hexagonal titanium diboride, aluminum dissolved at low concentration; r²SCAN; solution energy of Al on the B site 3.08 eV; solution energy of Al on the B site at saturation 3.67 eV; change in supercell volume on replacing one boron atom with aluminum 11.6 Å³; Al–vacancy binding energy for Al on the B site 2.52 eV